Q: What does PBEsol ΔSCF on r²SCAN+rVV10 geometries give for a Cl atom (bonded to Hf; accepting an H bond from O; Cl-Hf 2.41 Å; one of 2 alike) of intact adsorbed HfCl4 on (101) surface of α-cristobalite SiO2 with a single-silanol density of 4.9 nm⁻² (coverage 0.61 per nm²) (remark: not checked against measurements)?
A: The core-level Cl 2p3/2 binding-energy shift (relative to Cl bonded to Hf in gaseous HfCl4) is -1.73 eV.